Computed values

Crystal	Space group	Functional	Result
CeScI6	P-31m	r2SCAN+rVV10	n-type DOS effective mass 4.7 mₑ; 300 K effective density of conduction-band states NC 2.5e+20 cm^-3; energy offset of the next same-spin conduction band 0.19 eV; exchange splitting between the conduction band minima of the two spin channels 0.11 eV; effective hole mass for density of states calculations 16 mₑ; effective density of states in the valence band at 300 K 1.6e+21 cm^-3
Mg1 Ni4 O8	R-3m	r2SCAN+U	n-type DOS effective mass 2.4 mₑ; 300 K effective density of conduction-band states NC 9.6e+19 cm^-3; energy offset of the next same-spin conduction band 0.00 eV; effective mass (holes) 2.4 mₑ; effective hole mass for density of states calculations 4.7 mₑ; effective density of states in the valence band at 300 K 2.5e+20 cm^-3
Al5 Cu1 Te8	F-43m	r2SCAN+rVV10	n-type DOS effective mass 0.58 mₑ; 300 K effective density of conduction-band states NC 1.1e+19 cm^-3; energy separation to the next conduction band 0.05 eV; effective mass (holes) 0.52 mₑ; effective hole mass for density of states calculations 3.5 mₑ; effective density of states in the valence band at 300 K 1.6e+20 cm^-3
S1 Se1 W1	P-6m2	r2SCAN+rVV10	n-type DOS effective mass 1.5 mₑ; 300 K effective density of conduction-band states NC 4.7e+19 cm^-3; energy separation to the next conduction band 0.98 eV; effective mass (holes) 0.74 mₑ; effective hole mass for density of states calculations 0.75 mₑ; effective density of states in the valence band at 300 K 1.6e+19 cm^-3
Zn8O2(BO3)3(OH)3	R32	r2SCAN	n-type DOS effective mass 0.44 mₑ; 300 K effective density of conduction-band states NC 7.3e+18 cm^-3; energy separation to the next conduction band 2.73 eV; effective mass (holes) 10 mₑ; effective hole mass for density of states calculations 13 mₑ; effective density of states in the valence band at 300 K 1.2e+21 cm^-3
Ac3 K3 Np1 S8	R-3m	r2SCAN+rVV10	n-type DOS effective mass 7.8 mₑ; 300 K effective density of conduction-band states NC 5.5e+20 cm^-3; energy offset of the next same-spin conduction band 0.00 eV; effective mass (holes) 7.6 mₑ; effective hole mass for density of states calculations 5.7 mₑ; effective density of states in the valence band at 300 K 3.4e+20 cm^-3
GaCrV3Se8	R3m	r2SCAN	n-type DOS effective mass 0.21 mₑ; 300 K effective density of conduction-band states NC 2.3e+18 cm^-3; energy offset of the next same-spin conduction band 0.80 eV; exchange splitting between the conduction band minima of the two spin channels 0.11 eV; effective mass (holes) 2.4 mₑ; effective hole mass for density of states calculations 4.3 mₑ
C24H32N10NiO10	P-1	r2SCAN+rVV10	n-type DOS effective mass 9.0 mₑ; 300 K effective density of conduction-band states NC 6.7e+20 cm^-3; energy offset of the next same-spin conduction band 0.04 eV; exchange splitting between the conduction band minima of the two spin channels 0.00 eV; effective mass (holes) 16 mₑ; effective hole mass for density of states calculations 6.2 mₑ
B2 Cs2 O7 Sb2	P-3m1	r2SCAN	n-type DOS effective mass 1.4 mₑ; 300 K effective density of conduction-band states NC 4.2e+19 cm^-3; energy separation to the next conduction band 2.12 eV; effective mass (holes) 2.1 mₑ; effective hole mass for density of states calculations 4.4 mₑ; effective density of states in the valence band at 300 K 2.3e+20 cm^-3
BaSrCoWO6	R3m	r2SCAN+U	n-type DOS effective mass 1.8 mₑ; 300 K effective density of conduction-band states NC 6.1e+19 cm^-3; energy offset of the next same-spin conduction band 0.57 eV; effective mass (holes) 5.8 mₑ; effective hole mass for density of states calculations 10 mₑ; effective density of states in the valence band at 300 K 7.9e+20 cm^-3
Cr1 F5 Mn1	C2/c	r2SCAN+U	n-type DOS effective mass 7.4 mₑ; 300 K effective density of conduction-band states NC 5.1e+20 cm^-3; energy offset of the next same-spin conduction band 0.47 eV; exchange splitting between the conduction band minima of the two spin channels 1.26 eV; effective mass (holes) 1.9 mₑ; effective hole mass for density of states calculations 3.1 mₑ
Mn1 O24 P6 Ti5	P1	r2SCAN+U	n-type DOS effective mass 18 mₑ; 300 K effective density of conduction-band states NC 2e+21 cm^-3; energy offset of the next same-spin conduction band 0.25 eV; effective hole mass for density of states calculations 17 mₑ; effective density of states in the valence band at 300 K 1.8e+21 cm^-3; valence-band separation Ev1 − Ev2 within the VBM spin channel 0.13 eV
Cd1 Cl6 Li1 Sc1	P-31c	r2SCAN	n-type DOS effective mass 19 mₑ; 300 K effective density of conduction-band states NC 2.1e+21 cm^-3; energy separation to the next conduction band 0.00 eV; effective mass (holes) 5.1 mₑ; effective hole mass for density of states calculations 7.6 mₑ; effective density of states in the valence band at 300 K 5.2e+20 cm^-3
CsTiSe2	C2/c	r2SCAN+rVV10	n-type DOS effective mass 5.8 mₑ; 300 K effective density of conduction-band states NC 3.5e+20 cm^-3; energy offset of the next same-spin conduction band 0.14 eV; effective mass (holes) 6.6 mₑ; effective hole mass for density of states calculations 13 mₑ; effective density of states in the valence band at 300 K 1.2e+21 cm^-3
Ba1 Cs1 Li1 O7 P2	P21/c	r2SCAN	n-type DOS effective mass 0.51 mₑ; 300 K effective density of conduction-band states NC 9.2e+18 cm^-3; energy separation to the next conduction band 0.88 eV; effective mass (holes) 10 mₑ; effective hole mass for density of states calculations 10 mₑ; effective density of states in the valence band at 300 K 8.5e+20 cm^-3
C9H8O2S	P21	r2SCAN+rVV10	n-type DOS effective mass 4.2 mₑ; 300 K effective density of conduction-band states NC 2.1e+20 cm^-3; energy separation to the next conduction band 0.00 eV; effective mass (holes) 4.7 mₑ; effective hole mass for density of states calculations 5.5 mₑ; effective density of states in the valence band at 300 K 3.2e+20 cm^-3
AgTiF6	P-1	r2SCAN	n-type DOS effective mass 17 mₑ; 300 K effective density of conduction-band states NC 1.8e+21 cm^-3; energy offset of the next same-spin conduction band 2.64 eV; effective mass (holes) 9.2 mₑ; effective hole mass for density of states calculations 10 mₑ; effective density of states in the valence band at 300 K 7.9e+20 cm^-3
C14H14N2O5	P-1	r2SCAN+rVV10	n-type DOS effective mass 5.4 mₑ; 300 K effective density of conduction-band states NC 3.1e+20 cm^-3; energy separation to the next conduction band 0.20 eV; effective mass (holes) 5.7 mₑ; effective hole mass for density of states calculations 5.1 mₑ; effective density of states in the valence band at 300 K 2.9e+20 cm^-3
Al1 O3 V1	Pnma	r2SCAN+U	n-type DOS effective mass 2.4 mₑ; 300 K effective density of conduction-band states NC 9.6e+19 cm^-3; energy offset of the next same-spin conduction band 0.00 eV; exchange splitting between the conduction band minima of the two spin channels 1.18 eV; effective mass (holes) 5.2 mₑ; effective hole mass for density of states calculations 5.1 mₑ
Ag1 Ga1 Ge1 S4	I-4	r2SCAN	n-type DOS effective mass 0.32 mₑ; 300 K effective density of conduction-band states NC 4.5e+18 cm^-3; energy separation to the next conduction band 1.09 eV; effective mass (holes) 2.0 mₑ; effective hole mass for density of states calculations 5.5 mₑ; effective density of states in the valence band at 300 K 3.2e+20 cm^-3
BaLaGa3O7	Cmm2	r2SCAN	n-type DOS effective mass 0.40 mₑ; 300 K effective density of conduction-band states NC 6.3e+18 cm^-3; energy separation to the next conduction band 1.34 eV; effective mass (holes) 8.7 mₑ; effective hole mass for density of states calculations 12 mₑ; effective density of states in the valence band at 300 K 1e+21 cm^-3
AmBO3	Pnma	r2SCAN	n-type DOS effective mass 15 mₑ; 300 K effective density of conduction-band states NC 1.5e+21 cm^-3; energy offset of the next same-spin conduction band 0.00 eV; effective hole mass for density of states calculations 40 mₑ; effective density of states in the valence band at 300 K 6.4e+21 cm^-3; valence-band separation Ev1 − Ev2 within the VBM spin channel 0.00 eV
Zn2NiSeO6	C2/c	r2SCAN+U	n-type DOS effective mass 0.21 mₑ; 300 K effective density of conduction-band states NC 2.4e+18 cm^-3; energy offset of the next same-spin conduction band 1.73 eV; exchange splitting between the conduction band minima of the two spin channels 0.07 eV; effective mass (holes) 2.8 mₑ; effective hole mass for density of states calculations 2.5 mₑ
CsCePdCl6	C2	r2SCAN+U	n-type DOS effective mass 11 mₑ; 300 K effective density of conduction-band states NC 9e+20 cm^-3; energy offset of the next same-spin conduction band 0.00 eV; effective hole mass for density of states calculations 24 mₑ; effective density of states in the valence band at 300 K 3e+21 cm^-3; valence-band separation Ev1 − Ev2 within the VBM spin channel 0.96 eV
C6H4N2S4	P21/c	r2SCAN+rVV10	n-type DOS effective mass 3.2 mₑ; 300 K effective density of conduction-band states NC 1.5e+20 cm^-3; energy separation to the next conduction band 0.00 eV; effective mass (holes) 4.0 mₑ; effective hole mass for density of states calculations 7.5 mₑ; effective density of states in the valence band at 300 K 5.2e+20 cm^-3
Cd1 F8 Tl6	R-3	r2SCAN	n-type DOS effective mass 3.7 mₑ; 300 K effective density of conduction-band states NC 1.8e+20 cm^-3; energy separation to the next conduction band 0.15 eV; effective mass (holes) 2.0 mₑ; effective hole mass for density of states calculations 7.6 mₑ; effective density of states in the valence band at 300 K 5.2e+20 cm^-3
Cs1 I6 Sr1 V1	C2	r2SCAN+U+rVV10	n-type DOS effective mass 5.0 mₑ; 300 K effective density of conduction-band states NC 2.8e+20 cm^-3; energy offset of the next same-spin conduction band 1.01 eV; exchange splitting between the conduction band minima of the two spin channels 1.30 eV; effective mass (holes) 4.9 mₑ; effective hole mass for density of states calculations 3.7 mₑ
Ho5 N6 Y1	C2/m	r2SCAN	n-type DOS effective mass 0.58 mₑ; 300 K effective density of conduction-band states NC 1.1e+19 cm^-3; energy separation to the next conduction band 1.55 eV; effective mass (holes) 0.50 mₑ; effective hole mass for density of states calculations 1.2 mₑ; effective density of states in the valence band at 300 K 3.2e+19 cm^-3
Ag1 C2 Lu1 O6	C2/c	r2SCAN	n-type DOS effective mass 0.81 mₑ; 300 K effective density of conduction-band states NC 1.8e+19 cm^-3; energy separation to the next conduction band 1.66 eV; effective mass (holes) 13 mₑ; effective hole mass for density of states calculations 15 mₑ; effective density of states in the valence band at 300 K 1.5e+21 cm^-3
As1 Sb1	P213	r2SCAN+rVV10	n-type DOS effective mass 2.5 mₑ; 300 K effective density of conduction-band states NC 1e+20 cm^-3; energy separation to the next conduction band 0.40 eV; effective mass (holes) 0.26 mₑ; effective hole mass for density of states calculations 1.5 mₑ; effective density of states in the valence band at 300 K 4.7e+19 cm^-3
Cd1 Cl1 Cs2 I3	Immm	r2SCAN+rVV10	n-type DOS effective mass 0.49 mₑ; 300 K effective density of conduction-band states NC 8.5e+18 cm^-3; energy separation to the next conduction band 2.50 eV; effective mass (holes) 2.5 mₑ; effective hole mass for density of states calculations 6.2 mₑ; effective density of states in the valence band at 300 K 3.8e+20 cm^-3
Ba3Ga2Se6	C2/c	r2SCAN+rVV10	n-type DOS effective mass 0.85 mₑ; 300 K effective density of conduction-band states NC 2e+19 cm^-3; energy separation to the next conduction band 0.22 eV; effective mass (holes) 0.96 mₑ; effective hole mass for density of states calculations 1.1 mₑ; effective density of states in the valence band at 300 K 2.9e+19 cm^-3